DFT results

| formula | system | theory | remark | vacuum level on the side the polarization points toward minus that on the opposite side [eV] |
|---|---|---|---|---|
| isolated slab with 8 metal-atom layers built from bulk ferroelectric Pca21 HfO₂ in the (011) orientation | c as polar axis, F⁻ bound to the positive polar surface and F on O sites of the negative one, areal density 2 per 37 Å² each | LDA on r2SCAN+rVV10 geometries | not checked against measurements; it may have no barrier to the lower form; only metastable | 0.31 |